Computed values

hybrid DFT (HSE06) predicts that a regular Si-Si bond with added N near the interface of SiO2 on Si(001) (0.2 Å deep in a-SiO2, measured from interface 2) (remark: one site in one model; the defect moves or rebonds away from this site; not checked against measurements) has a passivation reaction energy (negative if exothermic) exchanging atoms with N2 molecules (Fermi level at mid-gap of Si) of -0.19 eV and a passivation reaction energy (negative if exothermic) from NH3, releasing 3/2 H2 (Fermi level at mid-gap of Si) of 0.92 eV.
HISS gives the N-decorated V_O near the interface between Al2O3 and In0.5Ga0.5As(110) (within the amorphous Al2O3 network, 0.3 Å beyond interface 1, where the upper (110) surface of In0.5Ga0.5As joins it) (remark: one site in one model; includes a wider rearrangement of the stack; not checked against measurements) a passivation reaction energy (negative if exothermic) exchanging atoms with N2 molecules (Fermi level at mid-gap of In0.5Ga0.5As) of -0.85 eV and a passivation reaction energy (negative if exothermic) from NH3, releasing 3/2 H2 (Fermi level at mid-gap of In0.5Ga0.5As) of 0.37 eV.